Simulation summary

Task: estimate the r2SCAN+rVV10 result for the (11-20) 180° domain wall in R3c LiNb0.250Ta0.750O3 (the Y wall, one random arrangement of 220 sites).
Answer: mean bond distance around Li atoms in the domain interior 2.140 angstrom, mean bond distance around Ta atoms in the domain interior 1.991 angstrom, mean bond distance around Nb atoms in the domain interior 1.996 angstrom, average lithium bond length at the domain wall 2.157 angstrom, average tantalum bond length at the domain wall 1.984 angstrom and average niobium bond length at the domain wall 1.987 angstrom

Q: What does r2SCAN+rVV10 give for the (11-20) 180° domain wall in R3c Li0.909Na0.091NbO3 (the Y wall, one random arrangement of 220 sites)?
A: The mean bond distance around Li atoms in the domain interior is 2.146 angstrom, the mean bond distance around Nb atoms in the domain interior is 2.004 angstrom, the mean bond distance around Na atoms in the domain interior is 2.280 angstrom, the average lithium bond length at the domain wall is 2.162 angstrom, the average niobium bond length at the domain wall is 1.992 angstrom and the average sodium bond length at the domain wall is 2.315 angstrom.

Task: estimate the r2SCAN+rVV10 result for the 180° domain wall on (11-20) in R3c LiNb0.364Ta0.636O3 (the Y wall, one random arrangement of 220 sites).
Answer: mean bond distance around Li atoms in the domain interior 2.139 angstrom, mean bond distance around Nb atoms in the domain interior 1.997 angstrom, mean bond distance around Ta atoms in the domain interior 1.992 angstrom, average lithium bond length at the domain wall 2.155 angstrom, average niobium bond length at the domain wall 1.988 angstrom and average tantalum bond length at the domain wall 1.984 angstrom

Task: estimate the r2SCAN+rVV10 result for a 180° ferroelectric domain wall lying in the (11-20) plane of wurtzite LiI (armchair-type inversion domain boundary, (0001) biaxial strain -3%).
Answer: mean bond distance around Li atoms in the domain interior 2.724 angstrom, average lithium bond length at the domain wall 2.721 angstrom and mean bond length about Li atoms at the energy maximum along the wall-migration path 2.711 angstrom

Q: What does r2SCAN+rVV10 give for the (10-10) 180° domain wall in R3c LiNbO3 (X wall with the lattice strained -2% along both directions normal to the polar axis)?
A: The mean bond distance around Li atoms in the domain interior is 2.092 angstrom, the mean bond distance around Nb atoms in the domain interior is 1.998 angstrom, the average lithium bond length at the domain wall is 2.108 angstrom, the average niobium bond length at the domain wall is 1.986 angstrom, the mean bond length about Li atoms at the energy maximum along the wall-migration path is 2.092 angstrom and the mean bond length about Nb atoms at the energy maximum along the wall-migration path is 1.985 angstrom.